DFT results

Interstitial Cr (Cr_i) in rock-salt lead sulphide was studied in r2SCAN+rVV10, where its nearest-neighbour Cr–S distance, charge state +3 equals 2.36 Å, its nearest-neighbour Cr–S distance, charge state +2 equals 2.41 Å and its nearest-neighbour Cr–S distance, charge state +1 equals 2.48 Å.